Simulation summary

formula; space group; functional; result
AmNa₂AtO₆; R-3; r2SCAN meta-GGA; "nearest neighbours (At–O) 2.12 Å; nearest neighbours (Am–O) 2.14 Å; nearest neighbours (Na–O) 2.34 Å"
Al₄Ni₁₅Hf; P4/mmm; r2SCAN meta-GGA; "nearest neighbours (Ni–Al) 2.48 Å; nearest neighbours (Ni–Ni) 2.48 Å; nearest neighbours (Hf–Ni) 2.53 Å"